Calculated properties

## Ba2Ag5Ga3 [P-4m2]
r²SCAN results
density: 7.18 g/cm³
energy above competing phases: 24 meV/atom
cohesive energy: 2.98 eV/atom
states at Fermi level: 0.39 per eV per atom

## Cs2PtTe3 [No. 63]
r2SCAN+rVV10 results
density: 5.74 g/cm³
energy above competing phases: 27 meV/atom
cohesive energy: 3.40 eV/atom

## Ba7Cu8PdSi16O48 [Cm]
HSE06 results
density: 4.17 g/cm³
energy above competing phases: 27 meV/atom

## Ba3MgTiWO9 [P63mc]
r²SCAN results
density: 6.53 g/cm³
energy above competing phases: 10 meV/atom
cohesive energy: 6.20 eV/atom

## Be3HgSe4 [No. 121]
r2SCAN+rVV10 results
density: 5.75 g/cm³
energy above competing phases: 54 meV/atom
cohesive energy: 3.61 eV/atom

## MgZn3O4 [Pmc21]
r2SCAN+rVV10 results
density: 5.03 g/cm³
energy above competing phases: 34 meV/atom
cohesive energy: 4.24 eV/atom

## B11Cs3H2Si [No. 12]
r2SCAN+rVV10 results
density: 3.72 g/cm³
energy above competing phases: 43 meV/atom
cohesive energy: 4.93 eV/atom

## Mg3Ni2 [No. 11]
r²SCAN results
density: 3.92 g/cm³
energy above competing phases: 97 meV/atom
cohesive energy: 2.92 eV/atom
states at Fermi level: 0.49 per eV per atom

## Cu16FeGd7O32 [No. 3]
r2SCAN+U results
density: 7.27 g/cm³
energy above competing phases: 21 meV/atom

## AsB4P3 [No. 156]
r2SCAN+rVV10 results
density: 3.62 g/cm³
energy above competing phases: 34 meV/atom
cohesive energy: 5.23 eV/atom

## N4O4Ti6Tl [No. 11]
r²SCAN results
density: 5.70 g/cm³
energy above competing phases: 64 meV/atom
cohesive energy: 6.35 eV/atom
states at Fermi level: 0.34 per eV per atom

## Ti4Pt13Au3 [P-3m1]
r²SCAN results
density: 17.84 g/cm³
energy above competing phases: 47 meV/atom
cohesive energy: 5.82 eV/atom
states at Fermi level: 0.20 per eV per atom

## CuPt6Si [No. 225]
r²SCAN results
density: 18.09 g/cm³
cohesive energy: 5.57 eV/atom
states at Fermi level: 0.744 per eV per atom

## MgNi2Ge2 [I4/mmm]
r²SCAN results
density: 6.31 g/cm³
energy above competing phases: 101 meV/atom
cohesive energy: 3.98 eV/atom
states at Fermi level: 0.52 per eV per atom

## CuLa3O3Se2 [No. 129]
r²SCAN results
density: 6.47 g/cm³
energy above competing phases: 2 meV/atom
cohesive energy: 6.12 eV/atom

## Hf4N3PbSn [No. 160]
r²SCAN results
density: 11.98 g/cm³
energy above competing phases: 108 meV/atom
cohesive energy: 6.36 eV/atom
states at Fermi level: 0.31 per eV per atom

## Sc5Se5Si [No. 12]
r2SCAN+rVV10 results
density: 4.50 g/cm³
energy above competing phases: 3 meV/atom
cohesive energy: 5.35 eV/atom
states at Fermi level: 0.22 per eV per atom

## S17Se6Zn24 [No. 119]
r²SCAN results
density: 4.42 g/cm³
energy above competing phases: 27 meV/atom
cohesive energy: 3.04 eV/atom

## Bi2C2KNa2O13RbSi2 [No. 2]
r2SCAN+rVV10 results
density: 4.58 g/cm³
energy above competing phases: 46 meV/atom
cohesive energy: 5.16 eV/atom

## Li2TbYTe4 [Cm]
r2SCAN+rVV10 results
density: 5.61 g/cm³
energy above competing phases: 27 meV/atom

## AlCuPt4 [No. 65]
r²SCAN results
density: 16.91 g/cm³
energy above competing phases: 11 meV/atom
cohesive energy: 5.58 eV/atom
states at Fermi level: 0.49 per eV per atom

## orthorhombic zirconium(IV) nitride
r²SCAN results
density: 6.62 g/cm³
energy above competing phases: 70 meV/atom
cohesive energy: 6.90 eV/atom
experiment: Zr3N4 (cubic (c-Zr3N4), I-43d): density = 7.15 g/cm³

## CoNiSb2 [P-3m1]
r²SCAN results
density: 8.90 g/cm³
cohesive energy: 3.76 eV/atom
states at Fermi level: 0.475 per eV per atom

## AlO2Tl [No. 33]
r²SCAN results
density: 7.24 g/cm³
energy above competing phases: -10 meV/atom
cohesive energy: 5.17 eV/atom

## scandium vanadate [No. 12]
r²SCAN results
density: 3.34 g/cm³
energy above competing phases: 20 meV/atom
cohesive energy: 6.46 eV/atom
experiment: ScVO4 (I41/amd): density = 3600 kg/m³

## lanthana [No. 12]
r²SCAN results
density: 5.92 g/cm³
energy above competing phases: 91 meV/atom
cohesive energy: 6.87 eV/atom
experiment: La2O3 (P-3m1): density = 6.51 g/cm³ (approximate), cohesive energy = 7.0141 eV per atom (0 K)

## L21 Ag2InNd
r²SCAN results
density: 8.86 g/cm³
energy above competing phases: -13 meV/atom
states at Fermi level: 0.32 per eV per atom

## P6Sb [No. 12]
r2SCAN+rVV10 results
density: 3.37 g/cm³
energy above competing phases: 41 meV/atom
cohesive energy: 3.40 eV/atom
states at Fermi level: 0.14 per eV per atom

## SiO2 [I222]
r2SCAN+rVV10 results
density: 1.79 g/cm³
energy above competing phases: 43 meV/atom
cohesive energy: 6.52 eV/atom
experiment: SiO2 (amorphous, fused quartz glass): density = 2.2 g/cm³ (293 K); SiO2 (α-quartz, P3121): cohesive energy = 1857 kJ/mol (298 K, atomisation enthalpy at 25 °C)

## barium bismuthate [No. 2]
r²SCAN results
density: 7.69 g/cm³
energy above competing phases: 49 meV/atom
cohesive energy: 4.51 eV/atom
experiment: BaBiO3 (orthorhombic): density = 7.88 g/cm³

## AlHf6N10Ti [No. 8]
r²SCAN results
density: 10.09 g/cm³
cohesive energy: 6.99 eV/atom
states at Fermi level: 0.062 per eV per atom

## Bi6Co5Zr6 [No. 25]
r²SCAN results
density: 9.91 g/cm³
energy above competing phases: 47 meV/atom
cohesive energy: 4.58 eV/atom
states at Fermi level: 0.24 per eV per atom